Formula & Theory & Remark & Optical dielectric constant of the film along the surface normal \\
\hline
Fd-3m MgAl2O4(100) on Fm-3m VN(100) & r2SCAN+rVV10 & this method missed its lab check & 2.94 \\
hexagonal Ru(10-11) covered by SiO$_{2}$(100) (P4$_{1}$2$_{1}$2) & r2SCAN+rVV10 & this method missed its lab check & 2.27 \\
cubic RuAl(111) covered by hexagonal BN(0001) & r2SCAN+rVV10 & this method missed its lab check & 2.72 \\
R-3c LaAlO3(01-12), distorted by relaxation, on monolayer WS2 & r2SCAN+rVV10 & this method missed its lab check & 4.41 \\
R-3c AlF3(01-12) on Im-3m Ta(110) & r2SCAN+rVV10 & this method missed its lab check & 1.98 \\
cubic TiN(100) covered by cubic LaAlO$_{3}$(110) & r2SCAN+rVV10 & this method missed its lab check & 4.47 \\
fcc Cu(100) covered by trigonal Ca(OH)$_{2}$(0001) & r2SCAN+rVV10 & this method missed its lab check & 2.49 \\
1L MoS$_{2}$ covered by monoclinic Ta$_{2}$O$_{5}$(100) & r2SCAN+rVV10 & carriers leaked into the film; this method missed its lab check & 5.12 \\
bcc W(110) covered by orthorhombic YF$_{3}$(010) & r2SCAN+rVV10 & this method missed its lab check & 2.59 \\
hexagonal Ti(0001) covered by HfO$_{2}$(011) (Pbca) & r2SCAN+rVV10 & this method missed its lab check & 4.80 \\
cubic Fe(100) covered by orthorhombic CaZrO$_{3}$(010) & r2SCAN+rVV10 & this method missed its lab check & 4.23 \\
cubic HfN(100) covered by X$_{1}$-La$_{2}$SiO$_{5}$(010) & r2SCAN+rVV10 & carriers leaked into the film; this method missed its lab check & 3.66 \\